Computed values

formula	symmetry	system	functional	minimum optical phonon frequency ω_min at the Γ point (imaginary modes negative) [cm^-1]
YbNi4Au	F-43m, No. 216	-	MACE-MPA-0 (machine-learned potential)	87.41
WPd3	I4/mmm, No. 139	+2% uniaxial strain along [110]	DFT (r2SCAN)	106.8